Calculated properties

Compound	Space group	Functional	Formation energy [eV/atom]
Sr$_2$RuNbO$_6$	I4/m	r2SCAN	-2.69
Rh$_{13}$Pt$_3$	Amm2	r2SCAN	-0.01
OsSbS	P2$_1$/c	HSE06	-0.39
KSrBi2	P4/mmm	r2SCAN	-0.72
NpPt$_2$Zn$_4$	P4$_2$/mnm	r2SCAN	-0.66
ScZr$_2$N$_2$	Immm	r2SCAN	-1.60
Sc$_9$Tl$_3$C$_2$	P$\bar{3}$m1	r2SCAN+rVV10	-0.64
Sc2SbO	Pmmn	r2SCAN	-2.17